Ca2PbSnTe4 (R-3m) by hybrid DFT (HSE06) => computed smallest direct band-gap energy Eg,dir 1.73 eV
Mg2Si2AsP3 (C2, no. 5) by hybrid DFT (HSE06) => computed smallest direct band-gap energy Eg,dir 1.93 eV
Ag2CdSiSe3S (Cm) by hybrid DFT (HSE06) => computed smallest direct band-gap energy Eg,dir 1.59 eV, computed fundamental gap including spin–orbit effects 1.47 eV
La2HfO5 (Pnma, no. 62) by hybrid DFT (HSE06) => computed smallest direct band-gap energy Eg,dir 5.63 eV, density 6.82 g/cc, decomposition energy ΔEd (compound minus competing phases) 25 meV/atom